Simulation summary

With r2SCAN+D4, we obtain for the (001) surface of Sr2NF (strontium nitride fluoride) (space group Fd-3m) (13.2 Å thick) an ionization energy of 2.51 eV. Calculations on the ordered GaAs0.5Sb0.5 (100) surface (space group P2_1) (11.4 Å thick) with WC (remark: doubtful: it includes the strain energy of another functional's geometry) yield a surface energy of 0.49 J/m². With PBEsol, we obtain for a neutral In vacancy (VIn) (site 5 of 8) in ordered InP0.125As0.375Sb0.5 (space group Pm) (32-atom host supercell, chemical potentials taken from the elemental phases) a formation energy of 2.37 eV. Calculations on a neutral In vacancy (VIn) in Rh2PtIn (space group I4/mmm) (32-atom supercell) with vdW-DF-cx yield a density of states within about 0.4 eV of the Fermi level of 1.159 states/eV per atom.